We ran DFT (r2SCAN) on Re at the Σ5 (310)[001] symmetric tilt grain boundary in fcc Cu (substituting on the most open Cu site, one solute atom per 0.81 nm²) (remark: this method missed its lab check) and found that its segregation energy from a substitutional site in bulk Cu (negative if bound) is -0.39 eV.
When an O atom (neighbours Ga at 1.86 Å (which has 4 O), Ga at 1.90 Å (5 O), Ga at 2.04 Å (5 O); 3.81 Å from the defect) at an O vacancy (charge 0; the missing O was bonded to 3 Ga; nearest metals Ga at 1.4 Å, Ga at 1.6 Å, Ga at 2.3 Å, Zn at 3.2 Å and Ga at 3.3 Å) in amorphous oxide of Ga and Zn in the atomic ratio 2:1 is calculated with LAK with a full core hole on r2SCAN geometries (remark: such values missed their lab check; a learned potential made the glass), the shift of the onset of the O K-edge absorption (relative to the same atom without the defect) is -0.26 eV and the shift of the centroid of the O K-edge absorption (relative to the same atom without the defect) is 0.10 eV.
When MoBr₄ adsorbed on CH₃-precovered Mo(110) with 7.1 CH₃ per nm² (1.12 nm² surface supercell) is calculated with r2SCAN+rVV10//rev-vdW-DF2 (remark: the same calculation in rev-vdW-DF2 missed its lab check on clean surfaces), the adsorption energy (negative if bound) is -1.76 eV.
When the Ti-N pair (Ti_Mg–N_O) in B1 magnesium monoxide (charge +2, spin 1/2, about C2v symmetry, nucleus: N with 1 Ti at 2.00 Å and 5 Mg at 2.18 to 2.25 Å, part of the defect and with the most spin) is calculated with PBEsol on HSE06 geometries, the isotropic ¹⁴N hyperfine coupling a is 10.4 MHz, the axial ¹⁴N hyperfine coupling b (A∥ = a + 2b) is 26.4 MHz, the quadrupole coupling eQVzz/h of ¹⁴N is 4.86 MHz and the net spin on the atom (in its Voronoi cell) is 0.591 electrons.
When H_i near the a-Al₂O₃/a-Si₃N₄ interface (z = 2.3 Å into a-Si₃N₄ (z = 0 at interface 2), nearest bonded atoms 1 N at q = +1 and 1 Si at q = -1) is calculated with hybrid DFT (HSE06) (remark: one site in one model; shallow levels aren't counted), the stable charge with the Fermi level at the VBM of amorphous Si3N4 is 1 e and the stable charge with the Fermi level at the CBM of amorphous Si3N4 is -1 e.
When an In atom (bonded to 5 O; to 6 O without the defect; 3.08 Å from the defect) at interstitial H (charge -1; as a hydroxyl; nearest metals In at 2.6 Å, In at 2.7 Å, In at 2.7 Å, In at 3.0 Å and In at 3.1 Å) in amorphous oxide of In and Zn in the atomic ratio 5:1 is calculated with DFT (r2SCAN) (remark: not checked against measurements; a learned potential made the glass; it may ionize in a larger cell; metals trap two of the electrons, and in HSE06 such forms are almost never as stable as charge +1; includes a lasting rearrangement of the glass; without the cell's charged background, about 0.2 eV higher per unit of positive charge; with the core hole its sign may differ), the initial-state In 1s binding-energy shift (relative to its element's mean in the defect-free film) is -0.12 eV and the initial-state In 1s binding-energy shift (relative to the same atom without the defect) is -0.05 eV.
We ran r2SCAN+rVV10 on the reaction Si-O + H2S → Si-SH + H-O of one molecule with one Si-O bond in amorphous SiOCN with 11% H (modelled as Si40O40N18C10H14) (at one 1.61 Å bond picked as typical, with the attacked Si bonded to 2 O, 1 N and 1 C, and the leaving O to 2 Si at an angle of 152° to the bond) (remark: this method missed its lab check on reaction energies; the glass is a bond-switching model; the attacked bond doesn't fully break) and found that its reaction energy (from the free gas and the empty glass, negative if favourable) is 1.94 eV.
We ran DFT (LDA) on polar orthorhombic (Pca2_1) HfO₂, Mg on 3.12% of cation sites, compensating O vacancies on 1.56% of O sites, uncompensated O vacancies on 1.56% of O sites (zero external stress, single Hf₃₁MgO₆₂ SQS cell, concerted ferroelectric switching by O migration across the cation layers via Pbcm) (remark: the same calculation in r2SCAN+rVV10 missed its lab check; real films switch at far lower fields) and found that its intrinsic coercive field from the path's steepest slope (forward) is 17.7 MV/cm and its intrinsic coercive field from the path's steepest slope (backward) is 17.8 MV/cm.
We ran DD-RSH-CAM on Sn on Mg's site in Mg3CdTe4 [P-43m] (an ordered alloy) (remark: spin-orbit coupling matters here, and is left out; a charge may not be stable) and found that its transition level above valence band (0/-1) is 3.26 eV, its transition level below conduction band (0/-1) is 0.10 eV, its transition level above valence band (-1/-2) is 3.26 eV and its transition level below conduction band (-1/-2) is 0.09 eV.
We ran DFT (r2SCAN) on an O atom (bonded to 2 Ga and 2 Zn; 3.04 Å from the defect) at interstitial H (charge -1; as H on metal; nearest metals Ga at 1.6 Å, Zn at 2.1 Å, Ga at 2.9 Å, Zn at 3.0 Å and Zn at 3.3 Å) in amorphous oxide of Ga and Zn in the atomic ratio 1:1 (remark: not checked against measurements; a learned potential made the glass; usually not the lowest form at this charge; without the cell's charged background, about 0.2 eV higher per unit of positive charge; with the core hole its sign may differ) and found that its initial-state O 1s binding-energy shift (relative to its element's mean in the defect-free film) is -0.01 eV and its initial-state O 1s binding-energy shift (relative to the same atom without the defect) is -0.05 eV.
When a surface Hf atom (bonded to 4 F and 4 O; 2.2 Å below the adsorbate-free surface's top heavy atom; one of 2 alike) beside intact adsorbed TiCl4 on fluorinated (1̄11) surface of monoclinic HfO₂ with 18.3 F atoms per nm² (coverage 0.76 × 10¹⁴ cm⁻²) is calculated with HSE06 ΔSCF on r2SCAN+rVV10 geometries (remark: its lab check passed, but had no case like this; the surface is metastable, as it has a lower form; partly dissociated, with a bond stretched by over 18%; a bond of the surface opens; less sure for a transition metal in a compound), the core-level Hf 4f7/2 binding-energy shift (relative to the substrate's own line) is 1.00 eV.
When Mg on Sc's site next to N on O's site in cubic Sc2O3 [Ia-3] (charge +3, C1 symmetry, local vibrational mode: the highest of 2, mainly a stretch of O-N) is calculated with RPBE at r2SCAN's lattice (remark: its lab check passed, but had no case like this), the harmonic wavenumber is 1107 cm-1.
We ran PBEsol (partly with r2SCAN force constants) + T-matrix and Boltzmann transport on Cl on O's site in rutile SnO2 [P42/mnm] (charge +1, no free-carrier scattering, 1e20 defects/cm³) (remark: the same calculation in r2SCAN missed its lab check on dopants that give free carriers; the defect's scattering is probably a little low) and found that its mean phonon-defect scattering rate from the force-constant change alone (1.5 THz) is 0.73 ns⁻¹, its mean phonon-defect scattering rate from the force-constant change alone (2 THz) is 4.4 ns⁻¹, its mean phonon-defect scattering rate from the force-constant change alone (3 THz) is 58 ns⁻¹, its mean phonon-defect scattering rate from the force-constant change alone (4 THz) is 50 ns⁻¹, its mean phonon-defect scattering rate from the force-constant change alone (6 THz) is 66 ns⁻¹ and its mean phonon-defect scattering rate from the force-constant change alone (8 THz) is 52 ns⁻¹.
When an O atom (bonded to 2 Ga and 1 Zn at 1.85 to 2.02 Å) in amorphous oxide of Ga and Zn in the atomic ratio 1:2 (defect-free quenched configuration #6) is calculated with LAK on r2SCAN geometries (remark: such values missed their lab check; a learned potential made the glass), the quadrupole coupling C_Q of ¹⁷O is 4.75 MHz.
We ran harmonic transition-state theory on optB88-vdW//rev-vdW-DF2 on TiF₄* → TiF₃* + F* over Al-terminated Al₃Ti(110) in the presence of 7.1 CH₃ per nm² (1.4 nm² surface supercell) (remark: the same calculation in rev-vdW-DF2 missed its lab check on clean surfaces' barriers; the surface itself rearranges; the layer rearranges into a lower form than its reference; an adsorbed state may be short-lived; the layer has a lower arrangement that the search missed; counts from the reactant's rearranged layer; the top may be too high, as its layer is in a higher form than the reactant's; the search may have missed a lower arrangement of the layer; the layer is metastable; may be too fast, as any rise to the separated fragments isn't counted) and found that its log10 of the forward rate constant in s⁻¹ (200 °C) is -1.7, its log10 of the forward rate constant in s⁻¹ (300 °C) is 0.7 and its log10 of the forward rate constant in s⁻¹ (400 °C) is 2.5.
When the reaction MoH2Cp2* → MoHCp2* + H* on Si-terminated tetragonal MoSi2(112) precovered with 3.0 (Cp) per nm² (1.65 nm² cell) is calculated with harmonic transition-state theory on optB88-vdW//rev-vdW-DF2 (remark: the same calculation in rev-vdW-DF2 missed its lab check on clean surfaces' barriers; the search may have missed a lower arrangement of the layer; any barrier to entering the layer is left out; may be too fast, as any rise to the separated fragments isn't counted), the log10 of the reaction probability per collision from the gas (300 °C, if the layer doesn't block it) is -1.4.
When gaseous MnH(CO)4 (name: tetracarbonylhydridomanganese) is calculated with CCSD(T)//ωB97X-D3(BJ) (remark: not checked against measurements), the vertical ionization energy is 8.85 eV, the vertical electron affinity is 1.96 eV, the adiabatic electron affinity is 2.34 eV and the anion vertical detachment energy is 2.58 eV.
When OH adsorbed on GaN(10-10), with one NH2 on each top Ga and one H on each top N (coverage 1.01 per nm², reacted: its O on 1 Ga, H2N came loose from the slab, and in the surface 1 Ga-N bond opened) is calculated with r2SCAN+rVV10 (remark: not checked against measurements; other products may be lower), the reactive adsorption energy from the gas (negative if exothermic) is -1.40 eV.
We ran DFT (r2SCAN) on an In atom (bonded to 5 O; 2.31 Å from the defect) at an O vacancy (charge +2; the missing O was bonded to 2 In and 1 Ga; nearest metals In at 2.3 Å, Ga at 2.7 Å, In at 2.8 Å, Ga at 3.1 Å and Ga at 3.3 Å) in a-InGaZnO (In:Ga:Zn = 1:4:1) (remark: not checked against measurements; a learned potential made the glass; without the cell's charged background, about 0.2 eV higher per unit of positive charge; with the core hole its sign may differ) and found that its initial-state In 1s binding-energy shift (relative to its element's mean in the defect-free film) is -0.04 eV and its initial-state In 1s binding-energy shift (relative to the same atom without the defect) is -0.09 eV.
When the reaction CH3OH* → CH3* + OH* on Ir(211) precovered with 1.8 CH2CHCH2 per nm² (1.09 nm² cell) is calculated with harmonic transition-state theory on r2SCAN+rVV10//rev-vdW-DF2 (remark: the same calculation in rev-vdW-DF2 missed its lab check on clean surfaces' barriers), the log10 of the forward rate constant in s⁻¹ (200 °C) is -3.1, the log10 of the forward rate constant in s⁻¹ (300 °C) is -0.3, the log10 of the forward rate constant in s⁻¹ (400 °C) is 1.7, the log10 of the backward rate constant in s⁻¹ (300 °C, per site at unit coverages) is -12.0 and the log10 of the reaction probability per collision from the gas (300 °C, if the layer doesn't block it) is -9.3.
We ran LDA on r2SCAN+rVV10 geometries on a free-standing (111) film of 5 cation layers cut from cubic (fluorite, Fm-3m) CeO2 (with 3 HF taken up on each face per 51 Å² cell) (remark: not checked against measurements; sensitive to the arrangement of H) and found that its magnitude of the difference between its faces' vacuum levels is 0.00 eV.
When the vacancy-Sn pair (V_C–Sn_C) in carbon [No. 227] (net magnetization 2 μB (q = 0), 1 μB (q = -1)) is calculated with DD-r2SCAN, the mass-weighted displacement ΔQ between the charge states (0/-1) is 0.18 amu^½ Å and the largest displacement of an atom between the charge states (0/-1) is 0.01 Å.
When N on P's site next to O on P's site in zinc-blende GaP [F-43m] (charge -1, C1 symmetry) is calculated with DFT (r2SCAN) (remark: the cell may be too small), the mean distance from O to 2 Ga neighbours (for the defect's O, 64-site cell, one k-point) is 1.938 Å, the mean distance from N to 4 Ga neighbours (for the defect's N, 64-site cell, one k-point) is 2.051 Å and the net spin moment is 0 μB.
We ran r2SCAN+rVV10//rev-vdW-DF2 on the reaction Ru(Me-amd)2(CO)2* → Ru(Me-amd)(CO)2* + Me-amd* on Ru(10-15) precovered with 1.8 Me-amd per nm² (1.69 nm² cell, Me-amd: N,N'-dimethylacetamidinate) (remark: the same calculation in rev-vdW-DF2 missed its lab check on clean surfaces' barriers; the barrier may be far too high, as the path may not begin at the reactant's lowest pose) and found that its activation barrier from the adsorbed reactant is 0.51 eV and its energy of the transition state relative to the gas-phase reactant is -4.30 eV.